Calculated properties

When the gas-phase dissociation CHF=CF⁺ → CHFC + F⁺ (parent molecule: 1,2-difluorovinyl radical) is calculated with ωB97M-V//ωB97X-D3(BJ) (remark: not checked against measurements; a ground state's spin is unsure), the energy change on dissociation at 0 K is 12.07 eV.

When the reaction BuSH → SBu* + H* (by S-H scission; BuSH = butanethiol) on amorphous TiO2 with 4.1 OH per nm² (1.46 nm² cell, gas at 10 Pa) is calculated with transition-state theory on optB88-vdW//r2SCAN+rVV10 (remark: r2SCAN+rVV10 missed its lab check on sticking probabilities; one patch of a glass that a learned potential made; with estimated vibrations), the log k (base 10, k in s⁻¹) for the surface reaction from the adsorbed state at 250 °C is 8.2.

We ran rev-vdW-DF2 on Br on S's site in free-standing monolayer GaS and found that its stable charge state at midgap Fermi level is 1 e.

When cluster of 2 In atoms on freestanding single-layer MoS2 with one S vacancy per 16 top-layer S sites (lowest total energy among the structures sampled, no cluster-surface reaction) is calculated with r2SCAN+rVV10 (remark: this method missed its lab check; the flat form isn't level), the mean adsorption energy per atom relative to free atoms (positive = exothermic) is 2.47 eV.

We ran r²SCAN on F at the Ir(111)/β-Si3N4(0001) coincidence interface (one solute per 1.60 nm² of interface, lattice-matched at 25:3 surface cells with a 30° twist, mismatch strain of 3.2% and 3.2% taken up by Si3N4) (remark: not checked against measurements; an idealized interface, with no sites tried inside the Si3N4) and found that its ΔE_seg for the most stable segregation site, bulk Ir substitutional reference (negative = attractive) is -4.21 eV.

When fluorite-type PtGa2 is calculated with LAK (remark: not checked against measurements), the ρ₀λ figure of merit in the constant-mean-free-path approximation is 8.17 ×10⁻¹⁶ Ω m².

We ran ωB97M-V//ωB97X-D3(BJ) on the gas-phase dissociation SiF2(OMe)⁺ → SiF2⁺ + OCH3 (remark: not checked against measurements) and found that its energy change on dissociation at 0 K is 5.65 eV.

We ran HSE06 on r2SCAN+rVV10 geometries on wurtzite-type AlN with zinc substituted on 33.3% and tantalum on 16.7% of the cation sites (unstressed, one Al24Zn16Ta8N48 SQS, uniform polarity inversion across the flat-layer hexagonal state) (remark: not checked against measurements) and found that its polarization switching barrier is 122.1 meV per formula unit.

When gaseous AlBr3⁻ (doublet, anion of: aluminium tribromide) is calculated with ωB97X-D3(BJ), the Al partial atomic charge (Hirshfeld) is 0.07 e, the Hirshfeld atomic charge of each Br is -0.36 e, the Al Hirshfeld spin population is 0.72 and the Hirshfeld spin population on each Br atom is 0.09.

When nucleophilic cleavage of the Ge–O bond in Ge(OH)3-OH by aqueous F⁻ (3 extra explicit H2O, [etchant] = 1 M, associative pathway) is calculated with r2SCAN-D4/SMD//B3LYP-D4 (remark: this method missed its lab check; the change with temperature is unreliable), the per-bond log10 TST rate (rate in s⁻¹) for 1 M etchant at T = 80 °C is 3.4.

When calcium nickel nitride (CaNiN) in P4_2/mmc is calculated with HSE06 (remark: not checked against measurements; this method has a lower state, which isn't used), the spin-summed Fermi surface area is 22.2 Å⁻², the average Fermi velocity is 5.87 ×10⁵ m/s and the density of states at the Fermi level is 0.347 states/(eV atom).

When Be,O-codoped wurtzite GaN with 4.17% of the cation sites occupied by Be and 4.17% of the anion sites by O (σ = 0, single SQS configuration, Ga46Be2N46O2) is calculated with r2SCAN+rVV10, the crystallographic density is 6.042 g/cm³, the effective IR-active phonon frequency for E ⊥ c is 529 cm^-1 and the effective frequency of polar phonons polarized along c is 527 cm^-1.

When Ti(NH2)F3 adsorbed on the N/Ti-terminated TiN(100) surface is calculated with rev-vdW-DF2, the r(N–H) within the adsorbate is 1.02 Å.

When the Σ51 (551)[1-10] symmetric tilt grain boundary in rock-salt TiC is calculated with r²SCAN (remark: not checked against measurements), the grain boundary energy per unit area is 1.848 J/m2 and the grain boundary excess volume per unit area is 0.22 Å.

We ran DD-RSH-CAM on Sr replacing Cu (Sr_Cu) in cuprite copper(I) oxide (remark: spin-orbit coupling matters here, and is left out; a less sure level; this method missed its lab check) and found that its ε(+/0) − Ev is 1.88 eV and its Ec − ε(+/0) is 0.46 eV.

When the gas-phase reaction Zr(NHMe)(NMe2)3 → Zr(NMe2)3 + NHMe is calculated with a collision-limit estimate on ωB97M(2)//PBE0-D3(BJ) (remark: not checked against measurements), the log10 of the upper limit to the high-pressure-limit rate constant (s⁻¹) at 200 °C is -24.4, the log10 of the upper limit to the high-pressure-limit rate constant (s⁻¹) at 300 °C is -16.9 and the log10 of the upper limit to the high-pressure-limit rate constant (s⁻¹) at 400 °C is -11.6.

We ran r2SCAN (VASP) on Al on Au's site at the intrinsic stacking fault on (111) in Au in Fm-3m (remark: this method missed its lab check) and found that its change in fault energy per 1% of sites, estimated for a dilute random solid solution is -2.8 mJ/m².

When the reaction CBr4(g) → CBr3* + Br* (dissociative adsorption; CBr3 goes to the P atom and Br to the In atom) at two top atoms that surface each other across a trough (bare In and bare P) on unpassivated clean InP(110) surface (slab model with a 1.47 nm² lateral cell) is calculated with transition-state theory on HSE06-D3(BJ)//r2SCAN+rVV10 (remark: r2SCAN+rVV10 missed its lab check on barriers), the log10 of the number of barrier crossings per second per free site from the gas at 1 Torr, 400 °C is 3.8, the log10 of the number of barrier crossings per second per free site from the gas at 1 Torr, 550 °C is 3.6, the log10 of the number of barrier crossings per second per free site from the gas at 1 Torr, 700 °C is 3.5, the log10 of the rate constant in s⁻¹ from the adsorbed state at 400 °C is 9.3, the log10 of the rate constant in s⁻¹ from the adsorbed state at 550 °C is 10.1 and the log10 of the rate constant in s⁻¹ from the adsorbed state at 700 °C is 10.7.

When the gas-phase dissociative electron attachment e⁻ + GaMe2(OPh) → GaMe2 + OPh⁻ is calculated with r2SCAN-D4//ωB97X-D3(BJ) (remark: not checked against measurements), the Eth (thermochemical, 0 K) is 1.15 eV.

When Ti impurity at the Sigma 3 (112) symmetric tilt boundary about [1-10] in bcc Mo (solute on the Mo site 1.4 Å away from the interface plane, boundary area of 0.73 nm² per solute atom) is calculated with r²SCAN (remark: this method missed its lab check), the E_seg relative to a substitutional site in bulk Mo (negative if bound) is 0.22 eV.

When C replacing O (C_O) in rutile stannic oxide (charge state +4, off-site C (interstitial–vacancy-like), free-carrier scattering neglected, defect concentration 1×10²⁰ cm⁻³, directionally averaged) is calculated with HSE06 (partly with r2SCAN force constants) + T-matrix and Boltzmann transport (remark: the same calculation in r2SCAN missed its lab check on dopants that give free carriers; the defect's scattering is probably a little low; rough, as a distortion around the defect is nearly unstable), the phonon thermal conductivity at room temperature with mean free paths limited to 20 nm by boundary scattering is 7.59 W/(m·K), the phonon thermal conductivity at room temperature with mean free paths limited to 100 nm by boundary scattering is 10.6 W/(m·K) and the phonon thermal conductivity at room temperature with mean free paths limited to 1000 nm by boundary scattering is 14.0 W/(m·K).

We ran ωB97M-V/SMD//B3LYP-D4 on SiH3-H oxidation at the Si-H bond (oxidant: HO2⁻, solvent: water) (reactants plus 3 explicit H2O, etchant conc. 1 M, multistep oxidative route) (remark: this method missed its lab check) and found that its gas-phase ΔEel part of the activation Gibbs energy at 25 °C is -9.7 kJ mol⁻¹, its ΔΔG‡_solv (continuum model, 25 °C) is 48.4 kJ mol⁻¹, its zero-point energy contribution to the Gibbs free energy of activation at 25 °C is 4.3 kJ mol⁻¹, its thermal correction to ΔH‡ at 25 °C (ZPE not included) is -0.7 kJ mol⁻¹ and its entropy term (-TΔS) of the free energy barrier at 25 °C is 40.1 kJ mol⁻¹.

We ran ωB97M-V//ωB97X-D3(BJ) on the gas-phase dissociation RuHF3⁺ → RuF3 + H⁺ (remark: not checked against measurements) and found that its energy change on dissociation at 0 K is 5.13 eV.

When the reaction SiCl* + H* → HCl* + Si* on Si-terminated hexagonal MoSi2(10-11) is calculated with r2SCAN+rVV10//rev-vdW-DF2 (remark: the same calculation in rev-vdW-DF2 missed its lab check), the reaction barrier referenced to the separately adsorbed reactants is 1.96 eV.